First-principles data

1. clean Ru(0001), (benzene)(1,3-cyclohexadiene)ruthenium adsorbed on a full inhibitor layer of aniline (bound by aniline → C6H6N* + ½ H2; 1.9 per nm²), lateral cell area: 1.57 nm²: optB88-vdW//r2SCAN+rVV10 (remark: not checked against measurements) molecular adsorption energy (negative if bound) -1.10 eV
2. amorphous Si3N4 film surface with NH2 and NH site densities of 4.3 and 4.3 nm⁻², respectively, dimethylbis(methylcyclopentadienyl)hafnium adsorbed on a full inhibitor layer of acetylacetone (enol) (bound by Hacac + NH2* → C5H7O2* + NH3; 3.4 per nm²), less one molecule per cell,, lateral cell area: 1.16 nm²: ωB97M-V//r2SCAN+rVV10 (remark: not checked against measurements; one patch of a glass that a learned potential made; the slab has a lower form) molecular adsorption energy (negative if bound) -1.05 eV
3. clean Cu(111), MoCl5 adsorbed on a full inhibitor layer of pyridine (bound by pyridine → C5H4N* + ½ H2; 4.7 per nm²), less one molecule per cell,, lateral cell area: 1.48 nm²: optB88-vdW//r2SCAN+rVV10 (remark: not checked against measurements) molecular adsorption energy (negative if bound) -2.91 eV
4. amorphous Si2N2O (1.7 NH2/nm², 3.4 OH/nm², 3.4 NH/nm²), SiCl4 adsorbed, lateral cell area: 1.18 nm²: ωB97M-V//r2SCAN+rVV10 (remark: not checked against measurements; one patch of a glass that a learned potential made; the slab has a lower form) molecular adsorption energy (negative if bound) -0.49 eV
5. Si(100)-(2×1), with one H on each dimer atom, carrying the product of Mo(CO)6 → Mo(CO)5* + CO, H2 adsorbed, lateral cell area: 1.18 nm²: HSE06-D3(BJ)//r2SCAN+rVV10 (remark: not checked against measurements) molecular adsorption energy (negative if bound) -0.09 eV
6. a-Ta2O5 (4.7 OH/nm²), ethanol adsorbed, lateral cell area: 1.27 nm²: ωB97M-V//r2SCAN+rVV10 (remark: not checked against measurements; one patch of a glass that a learned potential made; the slab has a lower form) molecular adsorption energy (negative if bound) -1.25 eV
7. SiOCH model surface of methylated a-SiO2 (2.8 Si-CH3/nm², 1.4 OH/nm²), (1,3-cyclohexadiene)(p-cymene)ruthenium adsorbed on a full inhibitor layer of acetic acid (bound by AcOH + OH* → C2H3O2* + H2O; 0.7 per nm²), lateral cell area: 1.45 nm²: r2SCAN+rVV10 (remark: not checked against measurements; one patch of a glass that a learned potential made; the slab may have a lower form) molecular adsorption energy (negative if bound) -0.76 eV
8. clean (100) surface of TiN, H2 adsorbed on a full inhibitor layer of hexamethyldisilazane (bound by SiMe3(NHSiMe3) → Si2C6H18N* + ½ H2; 1.7 per nm²), lateral cell area: 1.78 nm²: r2SCAN+rVV10 (remark: this method missed its lab check on layers' densities and losses) molecular adsorption energy (negative if bound) -0.04 eV
9. model native oxide of Cu: Cu2O(100), bridging OH coverage 5.6 per nm², HfI4 adsorbed, lateral cell area: 1.43 nm²: rev-vdW-DF2//r2SCAN+rVV10 (remark: not checked against measurements; includes a rearrangement of the surface) molecular adsorption energy (negative if bound) -1.57 eV
10. bare W(110), bis(cyclopentadienyl)dihydridomolybdenum adsorbed on a full inhibitor layer of aniline (bound by aniline → C6H6N* + ½ H2; 2.0 per nm²), 1.48 nm² cell: optB88-vdW//r2SCAN+rVV10 (remark: not checked against measurements) molecular adsorption energy (negative if bound) -1.22 eV
11. bare Mo(110), pentakis(dimethylamido)tantalum adsorbed, 1.12 nm² cell: r2SCAN+rVV10 (remark: the adsorbed molecule has a nearly broken bond) molecular adsorption energy (negative if bound) -2.59 eV
12. a-Al2O3 (7.2 OH/nm²), MoCl5 adsorbed on a full inhibitor layer of methanesulfonic acid (bound by MeSO3H + OH* → CH3SO3* + H2O; 3.6 per nm²), less one molecule per cell,, lateral cell area: 1.11 nm²: HSE06-D3(BJ)//r2SCAN+rVV10 (remark: not checked against measurements; includes a rearrangement of the surface; one patch of a glass that a learned potential made; the adsorbed precursor has a lower state, perhaps behind a barrier; the slab has a lower form) molecular adsorption energy (negative if bound) -1.14 eV
13. H-terminated 4H-SiC(0001) (one H per surface Si atom), bis(cyclopentadienyl)ruthenium adsorbed, lateral cell area: 0.98 nm²: ωB97M-V//r2SCAN+rVV10 (remark: not checked against measurements; on the hexagonally stacked one of this polytype's two terraces) molecular adsorption energy (negative if bound) -0.51 eV
14. amorphous HfO2 with 6.7 OH per nm², (cyclopentadienyl)tris(dimethylamido)hafnium adsorbed on a full inhibitor layer of benzenethiol (bound by PhSH + OH* → C6H5S* + H2O; 4.2 per nm²), 1.19 nm² cell: optB88-vdW//r2SCAN+rVV10 (remark: not checked against measurements; one patch of a glass that a learned potential made) molecular adsorption energy (negative if bound) -1.06 eV
15. a-TiO2 (4.1 OH/nm²), H2O adsorbed on a full inhibitor layer of acetic acid (bound by AcOH + OH* → C2H3O2* + H2O; 4.1 per nm²), lateral cell area: 1.46 nm²: ωB97M-V//r2SCAN+rVV10 (remark: r2SCAN+rVV10 missed its lab check on layers' densities and losses; includes a rearrangement of the surface; one patch of a glass that a learned potential made) molecular adsorption energy (negative if bound) -0.55 eV
16. amorphous WO3 with 4.1 OH/nm² (model of the native oxide on W), HfCl4 adsorbed on a full inhibitor layer of acetic acid (bound by AcOH + OH* → C2H3O2* + H2O; 3.4 per nm²), less one molecule per cell,, lateral cell area: 1.46 nm²: rev-vdW-DF2//r2SCAN+rVV10 (remark: not checked against measurements; a structure isn't fully relaxed; one patch of a glass that a learned potential made) molecular adsorption energy (negative if bound) -1.19 eV
17. 2×1 reconstruction of the Si0.5Ge0.5 (100) surface terminated with one hydrogen per dimerized atom, HfCl4 adsorbed, lateral cell area: 1.22 nm²: r2SCAN+rVV10 (remark: not checked against measurements; one random arrangement of the alloy) molecular adsorption energy (negative if bound) -0.51 eV